Simulation summary

DFT (PBEsol) gives the (100) face of Cu8Pt2Rh [C2/m, no. 12] (slab thickness = 12.7 Å) a surface energy of 2.30 J m⁻².
HSE06 hybrid DFT gives the (100) surface of BaAu2GaAl [I-4m2] (8.9 Å film) (remark: doubtful: it includes the strain energy of another functional's geometry) a surface energy of 0.83 J m⁻².
MACE-MPA-0 (machine-learned potential) predicts that the (11-20) face of PbYbLi [P-6m2, no. 187] (slab thickness = 9.7 Å) has a surface energy of 0.69 J m⁻².
DFT-LDA predicts that the (100) face of Al3Ca2 [Fdd2, no. 43] (slab thickness = 12.7 Å) (remark: doubtful: it includes the strain energy of another functional's geometry) has a surface energy of 0.98 J m⁻².
PET-MAD-S 1.6 (machine-learned potential) predicts that the (100) surface of Pd4AuIn [C2/m] (16.8 Å film) has a surface energy of 1.60 J m⁻².
r2SCAN+rVV10 predicts that the (100) surface of ScTaCo2Bi2 [Pmn21] (6.4 Å film) has a surface energy of 1.81 J m⁻².
vdW-DF-cx predicts that the (10-10) face of IrNaRb2Br6 [P-3m1, no. 164] (slab thickness = 19.1 Å) (remark: doubtful: it includes the strain energy of another functional's geometry) has a surface energy of 0.17 J m⁻².
HSE06 hybrid DFT gives the (010) face of Zn3AuNi [P2_1/m, no. 11] (slab thickness = 3.7 Å) (remark: doubtful: it includes the strain energy of another functional's geometry) a surface energy of 1.11 J m⁻².
SG4 predicts that the (010) surface of Zr2IrP [P21/m] (7.6 Å film) (remark: doubtful: it includes the strain energy of another functional's geometry) has a surface energy of 2.10 J m⁻².
DFT (PBEsol) predicts that the (100) face of Zn2AgLa [Pnma, no. 62] (slab thickness = 10.5 Å) has a surface energy of 1.19 J m⁻².
MACE-MPA-0 (machine-learned potential) gives the (100) surface of AuAl8 [I4/mmm] (8.5 Å film) a surface energy of 0.83 J m⁻².
WC gives the (010) face of BiHfSr2O6 [P2_1/c, no. 14] (slab thickness = 11.9 Å) (remark: doubtful: it includes the strain energy of another functional's geometry) a surface energy of 0.94 J m⁻².
DFT-LDA predicts that the (010) face of Mg2CaS3 [Immm, no. 71] (slab thickness = 10.8 Å) (remark: doubtful: it includes the strain energy of another functional's geometry) has a surface energy of 0.53 J m⁻².
r2SCAN meta-GGA gives the (001) face of PtScGe [Pnma, no. 62] (slab thickness = 7.4 Å) a surface energy of 1.73 J m⁻².
EAM (force field) gives the (010) face of Mo6TaTi2 [C2/m, no. 12] (slab thickness = 19.8 Å) a surface energy of 2.20 J m⁻².
r2SCAN meta-GGA gives the (100) face of IrMgP [Pnma, no. 62] (slab thickness = 9.5 Å) a surface energy of 1.34 J m⁻².
DFT-LDA predicts that the (001) surface of PbO2 [Pnma] (14.1 Å film) (remark: doubtful: it includes the strain energy of another functional's geometry) has a surface energy of 1.51 J m⁻².
MACE-MPA-0 (machine-learned potential) gives the (100) face of PtTa5 [C2/m, no. 12] (slab thickness = 4.8 Å) a surface energy of 2.94 J m⁻².
r2SCAN meta-GGA gives the (110) face of RuMo4Nb5 [P4/mmm, no. 123] (slab thickness = 4.5 Å) a surface energy of 2.69 J m⁻².
DFT (PBEsol) predicts that the (100) surface of NdCoSb2 [P4/nmm] (4.3 Å film) has a surface energy of 0.85 J m⁻².
OFR2 gives the (101) surface of V2Ir3Zn [P4/mmm] (10.7 Å film) (remark: doubtful: it includes the strain energy of another functional's geometry) a surface energy of 2.64 J m⁻².
r2SCAN+SOC predicts that the (100) face of HgCd2S2Se [Cmc2_1, no. 36] (slab thickness = 18.9 Å) (remark: doubtful: it includes the strain energy of another functional's geometry) has a surface energy of 0.40 J m⁻².
SevenNet-0 (machine-learned potential) gives the (101) face of Ni3Fe2Mn [P4/nmm, no. 129] (slab thickness = 9.9 Å) a surface energy of 1.97 J m⁻².
r2SCAN meta-GGA gives the (100) face of ordered CdS0.8Te0.2 [I-4m2, no. 119] (slab thickness = 6.3 Å) a surface energy of 0.43 J m⁻².